compound  space group  theory  bulk modulus [GPa]
trigonal Zn₃BeS₄  P3m1, no. 156  PET-OMAD-S+D3(BJ) (machine-learned potential)  86